Calculated properties

According to r2SCAN+rVV10, TiNb2 [P2_1/m, #11] has a compression modulus of 155 GPa. According to r2SCAN+rVV10, LaZnSnAs [I4/mmm, #139] has a compression modulus of 65 GPa. At the r2SCAN+rVV10 level, MgGa2Si2As4 [C2/m, #12] shows a compression modulus of 55 GPa. According to DFT-r2SCAN, Nb17V6Tc8O16 [P4/mmm, #123] has a compression modulus of 261 GPa. At the DFT-r2SCAN level, BaNd3CuTe4 [R3m, #160] shows a compression modulus of 51 GPa. According to DFT-r2SCAN, Fe2TaW3O12 [P-1, #2] has a compression modulus of 195 GPa. According to DFT-r2SCAN, Sc6O5N [P-3m1, #164] has a compression modulus of 193 GPa. At the DFT-r2SCAN level, La6Mg23Si [Fm-3m, #225] shows a compression modulus of 39 GPa. According to DFT-r2SCAN, SrMg2Ga2N4 [P4/m, #83] has a compression modulus of 130 GPa. According to DFT-r2SCAN, Ti3Nb2C3N2 [R-3m, #166] has a compression modulus of 292 GPa. At the DFT-PBEsol level, Ca2Pt3In [R-3m, #166] shows a compression modulus of 121 GPa. According to r2SCAN+rVV10, ZnB2Se4 [Pc, #7] has a compression modulus of 70 GPa. According to r2SCAN+rVV10, ordered Hg0.25Cd0.75Se2 [R-3, #148] has a compression modulus of 59 GPa. At the DFT-r2SCAN level, ZnW6O12 [R-3, #148] shows a compression modulus of 129 GPa. According to r2SCAN+rVV10, LiIrSn4 [I4/mcm, #140] has a compression modulus of 85 GPa. According to DFT-r2SCAN, Ca2Al3Zr14N19 [P3m1, #156] has a compression modulus of 228 GPa. At the DFT-r2SCAN level, MgHf2N3 [C2/m, #12] shows a compression modulus of 232 GPa. At the DFT-r2SCAN level, BaAl12O19 [P6_3mc, #186] shows a compression modulus of 206 GPa. At the r2SCAN+U level, LiCuO2 [I4/m, #87] shows a compression modulus of 48 GPa. According to DFT-r2SCAN, CaTa2S4 [Pnnm, #58] has a compression modulus of 86 GPa. At the DFT-r2SCAN level, MgZn2BeO4 [I-42m, #121] shows a compression modulus of 158 GPa. At the DFT-r2SCAN level, CaCu2 [P6_3/mmc, #194] shows a compression modulus of 67 GPa. At the DFT-r2SCAN level, CaYCu2Sn2 [P3m1, #156] shows a compression modulus of 59 GPa. According to DFT-r2SCAN, Mg7Si2Bi2 [R-3m, #166] has a compression modulus of 49 GPa. At the r2SCAN+rVV10 level, LiInSi [F-43m, #216] shows a compression modulus of 57 GPa. According to r2SCAN+rVV10, ZrTe3 [P2_1/m, #11] has a compression modulus of 34 GPa. At the r2SCAN+rVV10 level, MgGaSiAs3 [Cc, #9] shows a compression modulus of 68 GPa. At the r2SCAN+U level, MnPtO4 [P2/c, #13] shows a compression modulus of 237 GPa. According to DFT-r2SCAN, AlSnAsO6 [P312, #149] has a compression modulus of 228 GPa. According to DFT-r2SCAN, TlCdSbS3 [Pmn2_1, #31] has a compression modulus of 20 GPa. According to DFT-r2SCAN, Lu2MoO6 [P2/c] has a compression modulus of 174 GPa. At the DFT-r2SCAN level, Mg8CuAg2In3 [P4/mmm] shows a compression modulus of 53 GPa.